Sn2BO3Cl (P321) / HSE06 hybrid DFT / a-axis length: 4.857 Å / unit-cell edge length c: 6.324 Å / mass density: 4.263 g cm⁻³ / mean NN distance: 1.877 Å / mean interatomic distance between chlorine and its 14 nearest neighbouring atoms: 3.355 Å
ordered W0.75Mo0.25Se0.75Te1.25 (P3m1), Bi atom occupying a W lattice site (next to 6 Se), 1 in every 9 substituted / r²SCAN+rVV10 / theoretical energy gap between occupied and unoccupied states: 0.000 eV
Ga2ZnAuBa(100) (I-4m2), 6.9 Å thick film / PBEsol+D3(BJ) / density of states within about 0.2 eV of the Fermi energy: 0.625 states/eV per atom
SnBaS3(001) (Pnma), 7.3 Å thick film / r²SCAN+D3(BJ) / CBM depth below vacuum: 3.43 eV
NiTiBaP2 (I-4m2), neutral Ni antisite on the P site, 25-atom supercell, referenced to the pure elements / OFR2 (remark: doubtful: it includes the strain energy of another functional's geometry) / energy of formation: 3.41 eV
Pt3Co (Pm-3m), Fe atom occupying a Co lattice site, 1 in every 8 substituted / HISS / density of states within about 0.4 eV of the Fermi energy: 0.436 states/eV per atom / spin polarisation of the electronic states near the Fermi level: 4.04 % / maximum site-projected spin moment: 3.808 μB
Rb2AsP2 (Fmmm), Pb atom occupying an As lattice site, 1 in every 6 substituted / HSE06 hybrid DFT (remark: doubtful: a missing or small moment may come from starting with too little spin, or none) / theoretical max. energy gap near EF: 1.080 eV / theoretical energy gap between occupied and unoccupied states: 0.000 eV / M_tot per cell: 0.000 μB / maximum site-projected spin moment: 0.000 μB
VK2Br6(111) (Fm-3m), 5.9 Å thick film / r²SCAN+D3(BJ)-ATM / maximum site-projected spin moment: 1.171 μB